Simulation summary

W₃SnS₄Se₄ in Pm, No. 6, neutral antisite tin on the tungsten sublattice (next to 1 S and 5 Se), 24-site supercell, all Δμ = 0 relative to the elemental phases by rVV10 => formation energy 3.29 eV
NbW₃S₄Te₄ in Pm, No. 6, chlorine on the sulfur site (site 2 of 4), substitution level 1/8 by rVV10 => D(E) averaged from about 0.4 eV below to about 0.4 eV above EF 0.353 states/eV per atom